First-principles data

Crystal, Symmetry, Case, Theory, Remark, Result
aqueous Ti-O scission with OH⁻ as the etching species (Ti(OH)₃-OTi(OH)₃ cluster for TiO₂), -, "hydrolysis reaction, 2 additional explicit waters, etchant concentration 1 mol/L", r2SCAN-D4/SMD//B3LYP-D4, "this method missed its lab check; the change with temperature is unreliable; the metal has fewer neighbors than in many solids, so may react far more easily than its film; the metal may hold too few waters; ωB97M-V's barriers on metals are below measured ones; forms with a further bridge, which can be much lower, were left out", log10 of the Eyring rate constant per bond (s⁻¹) at 80 °C and 1 M etchant 6.3
"Si-H bond oxidation of an edge Si(OH)-H on an H-terminated ten-silicon cage cluster representing Si(100), by aqueous H₂O₂ with HF", -, "3 additional explicit water molecules, 1 M preassociated etchant, stepwise oxidation", ωB97M-V/SMD//B3LYP-D4, this method missed its lab check, Gibbs energy of activation at 25 °C taken as the largest increase from the reactants or any preceding minimum 106.6 kJ/mol; log10 of the reaction rate per bond in 1/s from the Eyring equation at 25 °C with the preassociated etchant complex at 1 M -5.9
gaseous TeCl(NEt2), -, name: chloro(diethylamido)tellurium, ωB97X-D3(BJ), -, Hirshfeld charge on Te 0.25 e; Hirshfeld charge on Cl -0.21 e; net Hirshfeld charge on the diethylamide ligand -0.04 e
orthorhombic Hf₀.₅Zr₀.₅O₂ capacitor with TiN(111) electrodes, -, Ti atom (bonded to 1 H at 1.82 Å and 3 N at 2.05 to 2.11 Å; bonded to the added H; in the electrode's outer plane that the polarization points towards) at interstitial H (1.8 Å into the orthorhombic Hf0.5Zr0.5O2 from the electrode's outer plane that the polarization points towards) in a stack, LAK ΔSCF on r2SCAN geometries, atoms' shifts narrowly missed their lab check; one small model of the interface; the stack's own moments are left out, Ti 2p core-level shift relative to the same atom in the defect-free structure 0.20 eV
"initially bare 4H-SiC(11-20), after adsorbing 7.5 F per nm²", -, "reaction HF(g) → F(surface) + 1/2 H2(g), 1.07 nm² cell", HSE06//r2SCAN+rVV10, r2SCAN+rVV10 missed its lab check on metals, mean energy change of the reaction on going from zero to this coverage -1.59 eV
monoclinic (P21/c) HfO2 with Ce on 6.25% of the cation sites, -, "clamped to the polar phase's (001) plane at +1% biaxial strain, in its own lowest orientation, one quasi-random Hf30Ce2O64 cell", r2SCAN+rVV10, not checked against measurements, ΔE vs. polar Pca21 film -26.5 meV per formula unit
amorphous In-Ga oxide (In:Ga = 1:1), -, "In atom (bonded to 6 O; 3.74 Å from the defect) at an O vacancy (charge 0; the missing O was bonded to 3 In and 1 Ga; nearest metals In at 1.6 Å, In at 2.0 Å, Ga at 2.4 Å, In at 2.4 Å and In at 3.7 Å)", r2SCAN, "such values missed their lab check, which had only other elements; a learned potential made the glass", ¹¹⁵In C_Q 325 MHz; quadrupolar asymmetry 0.65
bixbyite In2O3, Ia-3, "Al on In's site next to Hf on In's site, charge +1, on the In site with 6 O at 2.18 Å and the In site with 6 O at 2.13 to 2.23 Å, atom: Al with 6 O at 1.97 to 2.05 Å, part of the defect", r2SCAN ΔSCF, "such values missed their lab check, which had only other elements", "Al 2p core-level binding energy shift relative to substitutional Al on the In site in charge state 0 0.35 eV; initial-state component of the Al 2p XPS chemical shift, referenced to aluminum substituting for indium in the 0 charge state 0.34 eV; core-hole screening contribution to the Al 2p binding-energy shift with respect to substitutional Al_In with charge 0 0.01 eV"
2H-MoS2 (P63/mmc) with Br on 1.56% of the S sites (5.8×10²⁰ cm⁻³), -, "bulk layered crystal, periodic array of neutral dopants, at the undoped r2SCAN+rVV10 lattice, site symmetry m, no spin-orbit coupling", LAK on r2SCAN+rVV10 geometries, "not checked against measurements; another form is close in energy, and other methods may prefer it", percentage contribution of bromine to the conduction band minimum (CBM) 1.6 %; exchange splitting of the conduction band minimum (minority minus majority spin) -0.003 eV
zinc-blende indium phosphide, F4̄3m, "Be-P pair (Be_In–P_In), charge 0, Cs symmetry, local vibrational mode: the 11th highest of 13 found about its light atoms, in a phonon gap", r2SCAN, further local modes may be missing, mode KE fraction on one nearby In 0.02
baddeleyite-type hafnium oxide, -, "Sc-H pair (Sc_Hf–Hᵢ), most stable configuration of each charge state", DD-r2SCAN, the supercell may bias an open shell's anisotropy; not checked against measurements, "formation energy shift per percent of tensile biaxial (001) strain, q = +1, at EF = EV -67 meV/%; strain derivative of the defect formation energy under uniaxial tension along [100], charge state +1, Fermi level at the VBM -7 meV/%"
nickel monoaluminide, Pm3̄m, "Ru-O pair (Ru on Ni's site and O off-centre on a vacant Ni site), isostructural with CsCl, 108 sites per supercell, pair at 3.25 Å with a nominal site separation of 2.86 Å, coordination shells sharing 2 host atoms, 4 aluminum and 1 nickel atoms around the oxygen", r2SCAN, not checked against measurements; may include binding to the vacancy beside O, binding energy Eb (positive values indicate an attractive interaction) -0.062 eV
the reaction Ru(C6H6)(chd)* + O* → Ru(C6H6)* + cyclo[CH(O)CH2CH2CHCHCH]* on Ru(10-15) precovered with 5.9 O per nm², -, "1.69 nm² cell, chd: 1,3-cyclohexadiene", harmonic transition-state theory on rev-vdW-DF2, "this method missed its lab check on clean surfaces' barriers; the layer rearranges into a higher form than its reference, and a lower one may exist; an adsorbate's ring lies on the surface, and has nearly left its metal; the barrier may be far too high, as the path may not begin at the reactant's lowest pose; the search may have missed a lower arrangement of the layer; the barrier may be too low, as DFT didn't follow the whole path; a lower path may have been missed; DFT didn't follow the whole path; may be too fast, as any rise to the separated fragments isn't counted", "lg(kf/s⁻¹) at 200 °C, site-normalised, unit coverages -8.5; lg(kf/s⁻¹) at 300 °C, site-normalised, unit coverages -4.9; lg(kf/s⁻¹) at 400 °C, site-normalised, unit coverages -2.3"
amorphous indium zinc oxide with an atomic In:Zn ratio of 2:1, -, "O atom (bonded to 2 In and 1 Zn; 3.79 Å from the defect) at interstitial H (charge -1; as a hydroxyl; nearest metals In at 2.4 Å, In at 2.5 Å, In at 2.6 Å, Zn at 2.6 Å and In at 2.9 Å)", LAK on r2SCAN geometries, "such values missed their lab check; a learned potential made the glass; the structure isn't a minimum in HSE06; it may ionize in a larger cell; metals trap two of the electrons, and in HSE06 such forms are almost never as stable as charge +1; includes a lasting rearrangement of the glass", ¹⁷O quadrupole coupling C_Q (eQV_zz/h) 4.12 MHz
clean α-Al₂O₃(0001) surface, -, "Cl atom (bonded to Al, and to Al of the surface; one of 2 alike) of intact adsorbed AlMeCl2, at a coverage of 0.73/nm²", PBEsol ΔSCF on r2SCAN+rVV10 geometries, not checked against measurements, core-level Cl 2p3/2 binding-energy shift (relative to Cl bonded to Al in gaseous AlMeCl2) -0.97 eV
beta-gallium oxide, -, "In-S pair (In_Ga–S_O), charge +1, spin 1/2, on the O site with 3 Ga at a mean 1.91 Å and the Ga site with 6 O at a mean 2.00 Å, about C1 symmetry, nucleus: In with 5 O at 2.06 to 2.18 Å and 1 S at 2.53 Å, part of the defect, 2.53 Å from the atom with the most spin", DD-PBE0 on HSE06 geometries, this charge is never the stable one, quadrupolar coupling constant CQ of ¹¹⁵In 116 MHz; spin density integrated over the atom's Voronoi cell 0.040 electrons
carbon substituting for oxygen together with added hydrogen near the amorphous SiO₂/amorphous InGaZnO₄ interface, -, "a-InGaZnO₄ side of interface 2, d = 2.2 Å", r2SCAN, one site in one model; the passivant doesn't stay bonded at the defect; this method missed its lab check, "relaxed O-H bond length, charge +7 0.986 angstrom; harmonic O-H bond-stretching frequency, q = +7 3318 cm-1; O-H stretch wavenumber with anharmonic correction, charge +7 3013 cm-1; harmonic O-D stretching-mode wavenumber in the +7 charge state 2415 cm-1; anharmonic O-D stretch wavenumber at charge state +7 2255 cm-1"
wurtzite GaN co-doped with Mg (8.33% of cation sites) and Ti (8.33% of cation sites), -, "(0001) film, εxx = εyy = -2%, single SQS cell (Ga₄₀Mg₄Ti₄N₄₈), lowest unconstrained switching pathway found, 48 f.u. switched", HSE06 on r2SCAN+rVV10 geometries, -, computed energy gap (at the transition state) 3.2 eV
RhAl, Pm-3m, "Au on Rh's site, rich limits set by the pure elements or spontaneous vacancies, ignoring other compounds", optB86b-vdW on r2SCAN geometries, not checked against measurements, "defect formation energy of dissolved Au, Rh-rich chemical potentials, bulk Au reference 2.20 eV; defect formation energy of dissolved Au, Al-rich chemical potentials, bulk Au reference 0.46 eV"
SnO₂ glass, -, "reaction Sn-O + H2O → Sn-OH + H-O of one molecule with one Sn-O bond, single typical site: bond length 2.05 Å, Sn under attack with 6 O neighbors, departing O with 3 Sn neighbors and angles to the bond of 102° and 130°", r2SCAN+rVV10, this method missed its lab check on reaction energies; a learned potential made the glass; other bonds change too; the search is unsure in glasses with a metal; the attacked bond doesn't fully break; includes a lasting rearrangement of the glass, Gibbs free energy of reaction at 25 °C with each gas at 1 bar 1.01 eV; Gibbs free energy of reaction at 400 °C with each gas at 1 bar 1.68 eV; Gibbs free energy of reaction at 900 °C with each gas at 1 bar 2.53 eV
bare (0001) β-Si₃N₄, -, "C atom (in C3H7O; bonded to H, O and 2 C) of reacted iPrOH (split into C3H7O (on Si) and H (on N)), at a coverage of 0.67/nm²", HSE06 ΔSCF on r2SCAN+rVV10 geometries, "not checked against measurements; the surface is metastable, as it has a lower form; other products may be lower", "C 1s BE shift referenced to C bonded to H, O and 2 C in gas-phase iPrOH -0.71 eV"
wurtzite GaN, P63mc, "Fe on Ga's site next to Mg on Ga's site, in its lowest form at each charge", r2SCAN, not checked against measurements, "defect relaxation volume in charge state -1 at EF = E_VBM 3.7 Å^3; relaxation volume for q = -1, EF at the CBM -2.0 Å^3; formation energy shift per percent of tensile biaxial (001) strain, q = -1, at EF = EV -61 meV/%; strain derivative of the defect formation energy under uniaxial tension along [100], charge state -1, Fermi level at the VBM -20 meV/%"
wurtzite aluminum nitride, P6₃mc, "Ge-Ge pair (Ge_Al–Ge_Al), charge +1, spin 1/2, about Cs symmetry, nucleus: Al with 4 N at 1.88 to 1.90 Å, 6.23 Å from the atom with the most spin, mean of 2 alike", r2SCAN on HSE06 geometries, "this charge is never the stable one; rough, as it's sensitive to the k-mesh; the isotropic part lacks core polarization", ²⁷Al Fermi contact coupling A_iso 14.1 MHz; ²⁷Al anisotropic hyperfine constant b (A∥ = a + 2b) 0.27 MHz
Ti₂AlN, P6₃/mmc, "vacancy-mediated migration of Bi, substituting for Al, as a complex with a vacant Al site", r2SCAN, -, "Bader charge of Bi in the lowest-energy configuration -1.32 e; Bi magnetic moment in the lowest-energy configuration 0 μ_B; defect-induced volume change upon relaxation, lowest-energy state 6.0 Å^3; closest Bi-Ti contact in the lowest-energy structure 2.79 angstrom; closest Bi-Al contact in the lowest-energy structure 3.03 angstrom"